First-principles data

orthorhombic Hf₂ZrN₄ (Cmcm) | r2SCAN meta-GGA (remark: doubtful: the gap is so narrow that the bands may be inverted) | CBM effective mass: 0.36 m₀
4H-tin disulfide (P6₃mc), point defect Au_Sn, sublattice concentration 1/18 | HSE06 hybrid DFT | computed gap between the highest occupied and lowest unoccupied levels: 0.979 eV | net spin magnetic moment per cell: 1 Bohr magnetons | maximum site-projected spin moment: 0.264 Bohr magnetons
monoclinic Pt₂Pd₅ (C2/m), neutral point defect V_Pd (next to 9 Pd and 3 Pt), cell size N_atoms = 28 | r2SCAN meta-GGA | DOS within ~0.4 eV of EF: 1.559 states/eV per atom
RhAu7 (Fm-3m), Ga substituting for Au (next to 12 Au), 1 in 28 | optB88-vdW (remark: doubtful: it includes the strain energy of another functional's geometry) | substitution energy E_sub: -0.34 eV
orthorhombic Zr₈Cr₂FePt (C222) | DFT (PBEsol) | average distance d_avg from Cr to the 10 nearest atoms: 2.754 Å
tetragonal Ca₂La₄As₃N₂ (I4/mmm) | HISS | DOS within ~0.4 eV of EF: 0.192 states/eV per atom
monoclinic Ca₂ScCu₉(100) (C2/m), slab thickness = 8.2 Å | r²SCAN+D3(BJ)-ATM | surface energy per unit area: 1.30 J/m2
orthorhombic Pt₃Cu₅ (Cmmm), neutral point defect Cu_Pt (next to 10 Cu and 2 Pt), 32-atom supercell, Pt-rich conditions | r2SCAN meta-GGA | formation energy E_f: 0.51 eV
HfTiNbN3 (P3m1), (11-20) surface, 4.6 Å film | SevenNet-0 (machine-learned potential) | surface energy per unit area: 2.17 J/m2
cubic MgPtNiAl (F4̄3m), neutral point defect V_Pt, 32-atom supercell, referenced to the pure elements | DFT (PBEsol) | formation energy E_f: 1.80 eV
monoclinic TiV₃C₂As₂ (Cm) | DFT (PBEsol) | volume per atom: 11.8 Å^3/atom
SrMgGe (Pnma), (001) surface, 8.5 Å film | r²SCAN+D3(BJ) | surface energy per unit area: 0.89 J/m2
Mn5Si3-type Zr₅Si₃ (P6₃/mcm), point defect Cr_Zr (8-fold site), 10% Cr-doped | DFT (PBEsol) | DOS within ~0.4 eV of EF: 0.564 states/eV per atom
tetragonal LiMnSb (P4/nmm), point defect Se_Sb, sublattice concentration 1/8 | HSE06 hybrid DFT (remark: doubtful: it includes the strain energy of another functional's geometry) | substitution energy E_sub: -0.23 eV
tetragonal Sr₂Pd₄Zn₃In (P4̄m2), neutral point defect V_Zn (5-fold site), 30-atom supercell, referenced to the pure elements | DFT (PBEsol) | formation energy E_f: 1.42 eV
CaZn2Si2 (I4/mmm), (100) surface, 8.3 Å film | HSE06 hybrid DFT (remark: doubtful: it includes the strain energy of another functional's geometry) | surface energy per unit area: 0.88 J/m2
monoclinic Sn₂Ge₂S₃Se₅ (Pm), 2D slab, layer count 1 | r²SCAN+rVV10 | cleaving energy: 0.28 J/m2
trigonal Mg₃Y₃PtPd₂ (P31m), neutral point defect V_Y, 54-atom supercell, referenced to the pure elements | MS1 (remark: doubtful: it includes the strain energy of another functional's geometry) | formation energy E_f: 2.85 eV
orthorhombic Ca₅Sc₃ (Cmmm) | DFT (PBEsol) | lattice parameter a: 8.319 Å | lattice parameter b: 11.16 Å | unit-cell parameter c: 5.550 Å | ρ: 2.160 g/cc | mean nearest-neighbour distance: 3.420 Å | average distance d_avg from Ca to the 8 nearest atoms: 3.479 Å
monoclinic GaAl₃Sb₄ (Cm) | BEEF-vdW | computed band gap: 0.35 eV
trigonal Cs₃RbNa₂As₂ (P3m1) | r2SCAN meta-GGA | volume per atom: 39.5 Å^3/atom
orthorhombic YSc₄AlN₆ (Pmm2), neutral point defect V_Y, 48-atom supercell, referenced to the pure elements | DFT (PBEsol) (remark: doubtful) | formation energy E_f: 8.27 eV
NaCuBrI (P3m1), (11-20) surface, 6.5 Å film | r2SCAN meta-GGA | electron affinity (EA): 2.81 eV
orthorhombic CuSbSe(010) (Pnma), slab thickness = 10.2 Å | r2SCAN meta-GGA | work function: 4.93 eV